amorphous indium gallium zinc oxide with an atomic ratio of In:Ga:Zn = 1:2:1, 12 non-hydroxyl O atoms (those within 4 Å of the defect) at interstitial H (charge +1; as a hydroxyl; nearest metals Zn at 2.4 Å, Ga at 2.4 Å, In at 2.4 Å, Ga at 2.8 Å and In at 2.8 Å) / DFT (r2SCAN) (remark: not checked against measurements; a learned potential made the glass; without the cell's charged background, about 0.2 eV higher per unit of positive charge) / site-averaged initial-state O 1s CLBE shift relative to the same sites without the defect: 0.15 eV
free pair of neutral magnesium and mercury atoms, most stable electronic state found, plus sign indicates excess positive charge on the Hg side / scalar-relativistic r²SCAN / net electric dipole at a pair distance of 0.25 Å: -3.49 D / net electric dipole at a pair distance of 0.3 Å: -4.37 D / net electric dipole at a pair distance of 0.35 Å: -2.81 D / net electric dipole at a pair distance of 0.4 Å: -0.25 D / net electric dipole at a pair distance of 0.45 Å: 0.63 D / net electric dipole at a pair distance of 0.5 Å: -0.09 D
diamond cubic Si [No. 227], (As(Si) + Zn(Si)) complex, charge 0, spin 1/2, about Cs symmetry, nucleus: Si with 1 Zn at 2.34 Å and 3 Si at 2.34 Å, 3.96 Å from the atom with the most spin / r²SCAN on HSE06 geometries (remark: rough, as it's sensitive to the k-mesh; the isotropic part lacks core polarization) / ²⁹Si isotropic hyperfine coupling constant: 6.72 MHz / anisotropic part b of the silicon-29 hyperfine interaction (where A∥ = a + 2b): -1.22 MHz
(11-20) facet of α-AlF3, ligand transfer F* + TiCl4 → Cl* + TiFCl3, which hands Cl to a top Al atom (originally bonded to 5 F), simulation cell with a 1.39 nm² cross-section parallel to the surface / RPBE//r²SCAN+rVV10 (remark: not checked against measurements) / energy of the separated products relative to the separated reactants: 0.14 eV / ΔE_rxn (separated reactants → adsorbed products, before desorption): 0.16 eV / desorption energy (E_des) of the gas-phase product: -0.03 eV
SiC [No. 186], B substituting for C at an a-type threading edge dislocation (TED), 4H form, slip vector 1/3⟨11-20⟩ on (1-100), line sense along [0001], best core structure found by energy, defect repeat distance along the line 10.1 Å / HSE06 on r²SCAN geometries (remark: not checked against measurements) / thermodynamically stable defect charge state at the core, midgap Fermi level: 0.00 e / lowest-formation-energy charge state in the bulk crystal, EF at midgap: -1 e / charge transition level ε(+1/0) at the dislocation core, relative to the bulk VBM: 1.35 eV / bulk defect level (0/-1) above Ev: 0.58 eV
bare Ru(0001), O atom (bonded to C and Si, and to Ru of the surface) of intact adsorbed SiMe3(OMe), coverage 0.99 per nm² / RPBE ΔSCF on r²SCAN+rVV10 geometries (remark: not checked against measurements) / core-level O 1s binding-energy shift (relative to O bonded to C and Si in gaseous SiMe3(OMe), after adding the adsorbate-free surface's work function): -0.15 eV
gaseous FeF2(CO), name: carbonyldifluoroiron / ωB97M-V//ωB97X-D3(BJ) (remark: not checked against measurements) / vertical IP: 10.22 eV / adiabatic ionisation potential (AIP): 9.98 eV
Σ3 (111)[1-10] symmetric tilt grain boundary in bcc Fe / DFT (r2SCAN) (remark: not checked against measurements) / work of separation of the perfect crystal along the grain boundary planes: 5.53 J/m^2
Si–Si oxidation reaction between the ClO⁻ anion and the Si(SiH3)2(OH)–SiH3 molecular cluster model of silicon in water, stepwise oxidative pathway, 1 M etchant, 3 added explicit waters / LC-ωPBE-D3(BJ)/SMD//B3LYP-D4 (remark: this method missed its lab check) / free energy of the pre-reaction complex with respect to the isolated reactants at 25 °C: 18.6 kJ mol⁻¹ / activation free energy from the separated reactants to the first transition state (Si–O bond formation) at 25 °C: 45.8 kJ mol⁻¹ / ΔG (separated reactants → intermediate, bond uncleaved, T = 25 °C): 41.4 kJ mol⁻¹ / Gibbs energy of the second transition state relative to the separated reactants (Si-O forms, Si-Si breaks and O-Cl breaks, 25 °C): 65.6 kJ/mol / relative Gibbs energy of the post-reaction complex (25 °C, separated reactants as zero): -466.7 kJ mol⁻¹
aqueous [TeF4(H2O)], distorted square pyramidal, singlet / B3LYP-D4/C-PCM with no outer waters / length of the O–H bond to the most positive H atom: 0.975 angstrom / ZPE: 82.5 kJ mol⁻¹ / coordination number of tellurium: 5
formation of HN(CH3)2* and Al* from Al(N(CH3)2)* and H* on the Al/Co-terminated (110) surface of CoAl / RPBE//rev-vdW-DF2 (remark: the saddle is only one stage's, and another may be higher; DFT didn't follow the whole path) / activation energy Ea (reference: reactants adsorbed separately): 1.77 eV
hydroxylated α-Al2O3(0001) with 15.3 bridging OH/nm², reaction O-SiMe3* + NH3 → O-H* + SiMe3(NH2) (inhibitor's displacement; following O-H* + SiMe3(NMe2) → O-SiMe3* + HNMe2; the grafted Si is bonded to one O of the surface), cell cross-section 1.37 nm² parallel to the surface / transition-state theory on RPBE//r²SCAN+rVV10 (remark: not checked against measurements) / common logarithm of the barrier-crossing frequency per free site, in s⁻¹, from the gas at 1 Torr and 100 °C: -27.7 / common logarithm of the barrier-crossing frequency per free site, in s⁻¹, from the gas at 1 Torr and 200 °C: -21.5 / common logarithm of the barrier-crossing frequency per free site, in s⁻¹, from the gas at 1 Torr and 300 °C: -17.4 / common logarithm of the barrier-crossing frequency per free site, in s⁻¹, from the gas at 1 Torr and 400 °C: -14.6
the gas-phase dissociative electron attachment e⁻ + InH3(py) → InH2(py)⁻ (as loosely held pieces) + H, py: pyridine / B2GP-PLYP-D3(BJ)//ωB97X-D3(BJ) (remark: not checked against measurements) / thermochemical threshold at 0 K: 2.10 eV
the aqueous reaction S(O)2(OH)(OOH) + Si2H6 → H2SO4 + SiH3(OSiH3), undissociated molecules at 1 mol/L in pure water, no explicit solvent / ωB97M-V/SMD//B3LYP-D4 (remark: checked against only a few measurements) / Gibbs free energy of reaction at 25 °C: -524.9 kJ mol⁻¹ / electronic energy difference ΔEel (products minus reactants): -529.1 kJ mol⁻¹
gas-phase reaction Si(NHEt)(OMe)3 → Si(NH2)(OMe)3 + C2H4 / ωB97M(2)//PBE0-D3(BJ) (remark: not checked against measurements) / enthalpy change of the reaction at 298 K: 68.8 kJ mol⁻¹
dissociation of adsorbed CH3CHCH2 into adsorbed CH3CCH2 and H on Cu(111) / RPBE//rev-vdW-DF2 / saddle-point energy with respect to the gaseous reactant: 1.81 eV
Sc-doped wurtzite AlN with Sc on 33.3% of cation sites, (0001) monodomain film, in-plane biaxial strain -3%, a single quasi-random Al32Sc16N48 configuration / DFT (LDA) (remark: not checked against measurements) / stress-form piezoelectric constant (e33): 1.68 C/m2 / stress-form piezoelectric constant (e31): -0.82 C/m2 / stress-form piezoelectric constant (e15): -0.49 C/m2 / thin-film piezoelectric stress constant e31,f (clamped): -1.71 C/m2
aqueous conversion of [SnCl(OH)(H2O)2] (seesaw, singlet) to [SnCl(OH)(H2O)] (trigonal pyramidal, singlet), H₂O(l) used to balance the equation / r²SCAN-D4/SMD//B3LYP-D4 with no outer waters (remark: not checked against measurements) / change in standard Gibbs free energy at 25 °C: -4.9 kJ mol⁻¹
monoclinic HfO2, vanadium incorporated on the Hf sublattice, spin magnetic moments of 1 and 2 μB in charge states 0 and -1, respectively / DD-r²SCAN (remark: such barriers missed their lab check, and real ones can be far lower) / Marcus barrier for electron capture in charge state 0: 1.62 eV
gas-phase protolysis Ru(C2H5)Cp(CO)2 + HCl → Ru(C2H5)Cl(CO)2 + CpH / ωB97X-D3(BJ) (ωB97X-V for some structures) / ΔS‡(298 K, 1 bar) relative to separated reactants on the singlet surface: -138.4 J/(mol K) / zero-point energy correction to the activation enthalpy from separated reactants (singlet pathway): -2.3 kJ mol⁻¹
amorphous In-Ga-Zn oxide (In:Ga:Zn = 3:1:1), In atom (bonded to 5 O; 2.47 Å from the defect) at an O vacancy holding two H (charge +2; as one H on metal and a hydroxyl; the missing O was bonded to 2 In and 2 Zn; nearest metals In at 2.0 Å, Zn at 2.2 Å, In at 2.4 Å, Zn at 2.7 Å and Zn at 3.1 Å) / DFT (r2SCAN) (remark: not checked against measurements; a learned potential made the glass; without the cell's charged background, about 0.2 eV higher per unit of positive charge; with the core hole its sign may differ) / initial-state In 1s core-level binding energy shift relative to the In average in the defect-free film: 0.33 eV / initial-state ΔBE(In 1s) vs. the same atom without the defect: 0.36 eV
gas-phase dissociative electron attachment e⁻ + AlMe2(NEtMe) → AlMe2 + NEtMe⁻ / r²SCAN-D4//ωB97X-D3(BJ) (remark: not checked against measurements) / thermochemical threshold at 0 K: 3.24 eV
one titanium atom incorporated on the nickel sublattice of NiSi2 at 0.7 Å below the silicon-terminated (111) face / RPBE on rescaled rev-vdW-DF2 geometries (remark: the same calculation in rev-vdW-DF2 missed its lab check on pure metals; reference state: a whole plane shifted sideways, so it may depend on the slab's size) / E_segr from a like site at 3.8 Å depth to this site (negative if exothermic): -0.70 eV
TiSi2(001) (Strukturbericht C54, clean surface), O atom (bonded to H, and to Ti of the surface) of intact adsorbed OH, surface coverage 0.64 nm⁻² / RPBE ΔSCF on r²SCAN+rVV10 geometries (remark: not checked against measurements; the thin slab distorts; the surface is metastable, as it has a lower form) / O 1s CLS relative to O coordinated to 2 H in an isolated H2O molecule, with the pre-adsorption surface work function added: -5.32 eV